formula & case & theory & remark & result \\
\hline
InGaZnO4 (amorphous) & O atom (bonded to 1 Ga and 2 Zn; 3.81 Å from the defect) at an O vacancy (charge 0; the missing O was bonded to 2 In and 1 Zn; nearest metals In at 1.7 Å, In at 2.0 Å, Zn at 2.6 Å, Ga at 3.4 Å and Ga at 3.7 Å) & LAK on r2SCAN geometries & such values missed their lab check; a learned potential made the glass & quadrupole coupling C_Q of ¹⁷O 4.07 MHz \\
amorphous SiO2 film surface with an areal OH density of 4.1/nm² & tricarbonyl(cycloheptatriene)molybdenum adsorbed on a full inhibitor layer of butylphosphonic acid (bound by BuPO3H2 + OH* → PC4H10O3* + H2O; 3.4 per nm²), 1.45 nm² of surface per supercell & HSE06-D3(BJ)//r2SCAN+rVV10 & not checked against measurements; one patch of a glass that a learned potential made; the slab has a lower form & molecular adsorption energy (negative if bound) -0.78 eV \\
fluorine-passivated Si(100)-2×1 surface with a single F on every dimer atom & surface Si atom (bonded to F and 2 Si, and to C of the adsorbate; 1.4 Å below the adsorbate-free surface's top heavy atom) beside reacted pyridine (inserted into a surface Si-Si bond), adsorption density 0.85 nm⁻² & HSE06 ΔSCF on r2SCAN+rVV10 geometries & other products may be lower & core-level Si 2p3/2 binding energy (from the vacuum level of the adsorbate-free surface, calibrated to one measured line) 106.77 eV; core-level Si 2p3/2 binding-energy shift (relative to the substrate's own line) 1.05 eV \\
atomic O adsorbed on Ru(0001) precovered with 1.9 chd per nm² & 1.59 nm² cell, chd: 1,3-cyclohexadiene & r2SCAN+rVV10//rev-vdW-DF2 & the same calculation in rev-vdW-DF2 missed its lab check on clean surfaces & formation energy (against H2O(g) and H2(g)) -0.75 eV \\